Relaxed structures from a DFT study of P at the Σ3 (112)[1-10] symmetric tilt grain boundary (coherent twin) in bcc W

They can include metastable forms and reference structures, such as a clean host or a free molecule. Learned potentials proposed many of the starting structures, and made any amorphous part.

A bicrystal and its third vector (PW119), relaxed in r2SCAN:
120
Lattice="8.9633 0 0 4.4816 8.2333 0.0082 0 0.0261 26.0232" pbc="T T T"
W 4.483 0.483 0
W 8.962 0.483 0
W 2.241 2.291 1.374
W 6.722 2.29 1.37
W 6.723 5.036 1.372
W 11.204 5.038 1.372
W 6.723 7.78 1.371
W 11.204 7.78 1.374
W 4.482 1.384 2.634
W 8.963 1.384 2.634
W 4.483 4.127 2.632
W 8.962 4.127 2.632
W 4.482 6.873 2.634
W 8.963 6.873 2.634
W 2.241 0.451 3.936
W 6.723 0.454 3.934
W 2.241 3.197 3.932
W 6.723 3.199 3.933
W 6.723 5.941 3.935
W 11.204 5.94 3.935
W 4.481 2.286 5.22
W 8.964 2.286 5.22
W 4.481 5.033 5.222
W 8.964 5.033 5.222
W 4.482 7.775 5.222
W 8.963 7.775 5.222
W 2.241 1.374 6.512
W 6.723 1.375 6.519
W 2.241 4.117 6.527
W 6.723 4.118 6.52
W 6.723 6.867 6.517
W 11.204 6.866 6.516
W 4.484 0.466 7.822
W 8.961 0.467 7.822
W 4.483 3.209 7.811
W 8.962 3.21 7.81
W 4.482 5.953 7.812
W 8.963 5.953 7.812
W 2.241 2.3 9.097
W 6.723 2.298 9.099
W 6.723 5.039 9.096
W 11.204 5.054 9.103
W 6.723 7.792 9.113
W 11.204 7.784 9.096
W 4.473 1.361 10.407
W 8.972 1.361 10.407
W 4.474 4.101 10.395
W 8.971 4.101 10.395
W 4.49 6.848 10.404
W 8.956 6.848 10.404
P 2.241 0.498 11.521
W 6.723 0.452 11.639
W 6.723 3.233 11.638
W 6.723 5.949 11.64
W 2.241 3.156 11.66
W 11.204 5.925 11.651
W 4.53 2.303 13.016
W 8.915 2.303 13.016
W 4.484 5.037 13.016
W 8.961 5.037 13.016
W 4.476 7.78 13.001
W 8.969 7.78 13.001
W 2.241 0.515 14.223
W 6.723 0.491 14.369
W 6.723 3.24 14.371
W 2.241 3.268 14.364
W 6.723 5.987 14.381
W 11.204 6.011 14.378
W 4.475 1.414 15.626
W 8.97 1.414 15.626
W 4.48 4.161 15.638
W 8.965 4.161 15.638
W 4.49 6.907 15.622
W 8.955 6.907 15.622
W 2.241 2.33 16.898
W 6.723 2.338 16.919
W 6.723 5.086 16.93
W 11.204 5.092 16.927
W 6.723 7.836 16.892
W 11.204 7.834 16.923
W 4.481 0.514 18.205
W 8.964 0.514 18.205
W 4.479 3.258 18.211
W 8.966 3.258 18.211
W 4.484 6.005 18.211
W 8.961 6.005 18.211
W 2.241 1.421 19.502
W 6.723 1.423 19.505
W 6.723 4.166 19.505
W 11.204 4.164 19.501
W 6.723 6.914 19.502
W 11.204 6.913 19.508
W 4.48 2.335 20.803
W 8.965 2.335 20.803
W 4.482 5.081 20.805
W 8.964 5.081 20.805
W 4.482 7.825 20.802
W 8.963 7.825 20.802
W 2.241 0.5 22.089
W 6.723 0.503 22.09
W 2.241 3.246 22.09
W 6.723 3.247 22.091
W 6.723 5.991 22.087
W 11.204 5.988 22.089
W 4.482 1.434 23.39
W 8.963 1.434 23.39
W 4.483 4.177 23.391
W 8.962 4.177 23.391
W 4.481 6.923 23.391
W 8.964 6.923 23.391
W 2.241 2.342 24.649
W 6.723 2.341 24.65
W 6.723 5.086 24.652
W 11.204 5.087 24.651
W 6.723 7.831 24.651
W 11.204 7.831 24.65
W 4.48 3.258 26.024
W 8.965 3.258 26.024
W 4.48 5.997 26.024
W 8.965 5.998 26.024
